TiNbGe [P4/nmm] by PET-OMat-S (machine-learned potential) -> B0 153 GPa
RuPb8 [P-62m] by PBEsol -> B0 49 GPa
Pd4AgO8 [C2/m] by PBEsol -> B0 64 GPa
Ga2GeS [I-42d] by MACE-MPA-0+D3(BJ) (machine-learned potential) -> B0 65 GPa
YLuS2Te [C2] by PET-OMat-S (machine-learned potential) -> B0 48 GPa
LiCdInTe3 [P1] by PBEsol -> B0 29 GPa
YSc3Te8 [C2] by PET-MAD-S 1.6 (machine-learned potential) -> B0 44 GPa
In4GaAlN3As3 [Cm] by PET-OMAD-S (machine-learned potential) -> B0 82 GPa